Simulation summary

- bare (100) face of TiC vs. amorphous SiO$_2$ with 4.1 OH per nm², initial uptake of (cyclopentadienyl)tris(dimethylamido)hafnium with no inhibitor, precursor at 10 Pa: transition-state theory on rev-vdW-DF2//r2SCAN+rVV10 (no better than guessing on published processes) (remark: this method missed its lab check on sticking probabilities; first steps on ideal surfaces, not a film's selectivity; one patch of a glass that a learned potential made; the limits are for a further step that takes 1 s or no time; the slab has a lower form; this approach missed its lab check on selectivity; uptake on TiC(100) is rough) lower limit of log10 of the uptake rate on TiC(100) over that on SiO$_2$ at 150 °C -5.2, lower limit of log10 of the uptake rate on TiC(100) over that on SiO$_2$ at 250 °C -8.8, lower limit of log10 of the uptake rate on TiC(100) over that on SiO$_2$ at 350 °C -11.1, upper limit of log10 of the uptake rate on TiC(100) over that on SiO$_2$ at 150 °C -0.5, upper limit of log10 of the uptake rate on TiC(100) over that on SiO$_2$ at 250 °C -2.3, upper limit of log10 of the uptake rate on TiC(100) over that on SiO$_2$ at 350 °C -3.5